Computed values

Formula; Symmetry; Case; Functional; Remark; Formation energy with the Fermi level at midgap [eV]
Ag₅LaBa₂S₆; C2/m; La vacancy, defect formation energy minimized over growth conditions; r2SCAN with HSE06 band edges; further charges may be stable; 0.72
PtS; P42/mmc; Cl on S's site, in the growth that favours it most; r2SCAN with HSE06 band edges; further charges may be stable; 1.49
Li3SbO4; P2/c; interstitial Li, in the growth that favours it most; r2SCAN with HSE06 band edges; -; 0.06
ordered In₀.₅Al₀.₅Sb; P4̄m2; native Al interstitial, defect formation energy minimized over growth conditions; r2SCAN+rVV10 with HSE06 band edges; further charges may be stable; 2.35
ordered In₀.₅Al₀.₅N; I4̄2d; In-site Sn, reservoirs: phases into which the host would decompose; r2SCAN with HSE06 band edges; -; -0.48
ZnMgLa₂Te₅; Cmc2₁; Te-site N, 4a site, fractional coordinates 0, 0.29, 0.02, growth limit where the defect forms most readily; r2SCAN+rVV10 with HSE06 band edges; further charges may be stable; 1.90
inverse spinel SnZn₂O₄; Imma; Sn vacancy, defect formation energy minimized over growth conditions; r2SCAN with HSE06 band edges; further charges may be stable; 6.16
baddeleyite (ZrO₂); -; native Zr interstitial, defect formation energy minimized over growth conditions; r2SCAN with HSE06 band edges; further charges may be stable; 0.11